Formula & Case & Method & Remark & Vertical (Franck–Condon) +1 → 0 transition level above the VBM [eV] & Vertical (Franck–Condon) +1 → 0 transition level below the CBM [eV] \\
\hline
non-crystalline SiN1.333 & C-on-N substitution, mean across sites & HSE06 & this method missed its lab check in oxides; a learned potential made the glass; only 1 of 6 sites gave a value & 2.38 & 2.10 \\